Computed values

When trigonal BaZnO2 [P3121] (under uniaxial strain of -1% in the [1-100] direction) is calculated with HSE, the calculated minimum direct band gap is 3.974 eV, the total energy per atom referenced to zero strain is 0.492 meV/atom and the σ_uniaxial (tensile > 0) is -0.923 GPa. When rhombohedral HfSTe [R-3m] is calculated with r²SCAN+D3(BJ) (remark: doubtful: the gap is so narrow that the bands may be crossed or inverted), the calculated minimum direct band gap is 0.780 eV.